Formula	Symmetry	Case	Method	Remark	Equilibrium Ea for Rh-vacancy-assisted diffusion from the ground-state site, Rh-rich [eV]	Q (V_Rh mechanism, equilibrium, Al-rich, from the most stable site) [eV]
AlRh	Pm-3m	Ni dissolved, element-rich limits at μi = μi(pure element) or where a vacancy formation energy reaches zero, other compounds neglected	PBEsol on r²SCAN geometries	the same calculation in r2SCAN missed its lab check; this route is in doubt	6.96	3.39